* AsFPb2 (Pmmn): rev-vdW-DF2 ΔHf -0.8 eV per atom
* Sn3GeO4 (Cm): rev-vdW-DF2 directionally averaged hole effective mass (harmonic mean) 1.002 m_0
* S4Se4Sn3Ti (Cm), -3% strain applied along the [100] axis: r²SCAN cell length a 12.27 Å, b-axis lattice constant 7.667 Å, lattice constant c 7.397 Å, ρ 4.807 g/cm³, average nearest-neighbor distance ⟨dNN⟩ 2.545 Å, shortest Ti–neighbor distance in the first coordination shell 2.392 Å
* lead zirconium titanium oxide (Pb2ZrTiO6) (I4/m): PBE ρ 8.021 g/cm³, average nearest-neighbor distance ⟨dNN⟩ 2.137 Å, cell length a 5.727 Å, lattice constant c 8.199 Å, avg. NN distance at the Pb site (12 neighbors) 2.882 Å
* Fe3AlH (Pm-3m), -0.8% uniaxial strain along [110]: PBEsol net magnetic moment μ 1.2 μB per atom
* C2Hf2SiZr (P3m1): PBEsol cell length a 3.283 Å, lattice constant c 9.276 Å, ρ 9.594 g/cm³, average nearest-neighbor distance ⟨dNN⟩ 2.352 Å, shortest Hf–neighbor distance in the first coordination shell 2.234 Å, longest Hf–neighbour distance in the first coordination sphere 2.338 Å
* TiSnS4 (P-3m1), +0.8% biaxial strain in the (0001) plane: LDA volume per atom 20 Å³/atom
* Pt2HgTe3 (P-3m1): MACE-MPA-0 (machine-learned potential) volume per atom 26 Å³/atom
* CrMoN2 (P4/mmm): MACE-MPA-0 (machine-learned potential) volume per atom 10 Å³/atom
* B2 CoAl (Pm-3m): LDA volume per atom 11 Å³/atom
* CoNiSi2 (P21), -3.6% uniaxial strain along [100], other dimensions held: PBEsol DOS near EF (about ±0.2 eV) 0.379 states/eV per atom, ΔE vs. the undeformed cell 17.22 meV per atom, uniaxial normal stress (compression negative) -14.91 GPa
* InP (P63/mmc): SevenNet-l3i5 (machine-learned potential) Debye temperature from elastic constants 189.7 K; vs measured: InP (zincblende, F-43m): Debye temperature = 420 K (273 K, calorimetric)